Computed values

[LDA] 4-layer stack of H-MoTe2 in AbA BaB AbA BaB stacking, sites lettered from the bottom, anions in capitals (remark: not checked against measurements; the LDA lacks long-range dispersion): layer-layer binding energy per vdW interface = 15.56 meV/Å^2
[r2SCAN] amorphous indium gallium oxide with an atomic In:Ga ratio of 1:1, O atom (bonded to 1 In and 2 Ga; 3.60 Å from the defect) at an O vacancy holding two H (charge +2; as one H on metal and a hydroxyl; the missing O was bonded to 1 In and 2 Ga; nearest metals Ga at 1.6 Å, In at 2.1 Å, Ga at 2.7 Å, Ga at 3.0 Å and In at 3.2 Å) (remark: such values missed their lab check; a learned potential made the glass): ¹⁷O C_Q = 5.29 MHz, asymmetry η_Q of the quadrupole coupling tensor = 0.30